Simulation summary

HSE06 gives a neutral Cu monovacancy (site 2 of 3) in Ca2YCu9 (C2/m) (cell size N_atoms = 36) a N(E) within ~0.4 eV of EF of 0.413 states/eV per atom.
r2SCAN predicts that a ZrAg4(1 1 0) slab (I4/m) (18.5 Å thick layer) has a surface energy σ of 1.27 J/m².
PBEsol gives a Mg6Ir2Ag(11-20) slab (P-3m1) (9.1 Å thick layer) a work function Φ of 3.95 eV.
M06-SX gives a neutral Bi vacancy (site 4 of 4) in GeBi4S7 (Cm) (36-atom cell) a theoretical energy of the lowest unoccupied state relative to the highest occupied state of 0.999 eV, a total magnetization of the cell of 1 μB and a maximum local spin moment of 0.221 μB.
r2SCAN gives a CaMgGe(1 0 0) slab (Pnma) (7.4 Å thick layer) a surface energy σ of 0.90 J/m².
r2SCAN predicts that a Hf-for-Ta substitution in Ta2Nb4Si5 (C2/c) (1 out of 8) has a ΔE_sub of 0.01 eV.
vdW-DF-cx gives the (010) surface of Ba2CoN2 (C2/m) (8.4 Å film) (remark: doubtful: it includes the strain energy of another functional's geometry) a surface energy σ of 0.95 J/m².
BEEF-vdW predicts that a CdZnGe2O6(0 0 1) slab (C2/c) (10.6 Å thick layer) (remark: doubtful: it includes the strain energy of another functional's geometry) has a surface energy σ of 0.88 J/m².
r2SCAN gives a (100)-oriented slab of NiAu5 (~13 Å thick ({100} of the parent tetragonal lattice), outermost Au replaced by Cu) a N(E) within ~0.2 eV of EF of 0.477 states/eV per atom.
LDA gives an Au-for-Ag substitution in LaPt4Ag (F-43m) (1 out of 4) a ΔE_sub of -0.04 eV.
r2SCAN gives the (110) surface of Sc4Ni2GaGe4 (C2/m) (11.4 Å film) a work function Φ of 3.41 eV.
LDA predicts that a Pt3Zn2(0001) slab (R-3m) (10.6 Å thick layer) has a N(E) within ~0.2 eV of EF of 0.498 states/eV per atom.
PBEsol predicts that a Ta-for-Nb substitution in a sheet of HfNb2Se6 (1 out of 6) (remark: doubtful: the cells may differ in a second way, such as a distortion that only some of them made, so their differences needn't come from the stated change) has a N(E) within ~0.4 eV of EF of 0.419 states/eV per atom.
HSE06 gives a neutral H interstitial in NaMnBi (P4/nmm) (24-atom cell, from the pure elements) (remark: doubtful: it includes the strain energy of another functional's geometry) an E_form of 1.25 eV.
LAK gives a neutral O monovacancy (site 3 of 3) in layered perovskite K2SrTa2O7 (cell size N_atoms = 24) a total magnetization of the cell of 0.038 μB and a maximum local spin moment of 0.020 μB.
r2SCAN gives an In-for-Au substitution (12-fold site) in Au5SiSb (P4/mmm) (1 out of 20) a N(E) within ~0.4 eV of EF of 0.272 states/eV per atom.